First-principles data

formula  system  functional  remark  result
O vacancy with 2 N in place of 2 O beside it near the interface of amorphous Al2O3 on β-Ga2O3(-201)  1.1 angstroms inside the Al2O3 (amorphous) from interface 1  TASK  one site in one model; one charge is only metastable; involves a charge at which two N have bonded as N2 or its anion; the defect moves or rebonds away from this site; includes a wider rearrangement of the stack; the same calculation in HSE06 missed its lab check  transition level above valence band of β-Ga2O3 (+3/+2) -0.63 eV
oxygen vacancy with an added fluorine atom near the interface of amorphous SiO2 deposited on β-Ga2O3(-201)  distance into β-Ga2O3 from interface 1: 1.0 Å  TASK  one site in one model; the same calculation in HSE06 missed its lab check  transition level above valence band of β-Ga2O3 (+1/0) 3.49 eV; transition level above valence band of β-Ga2O3 (0/-1) 4.18 eV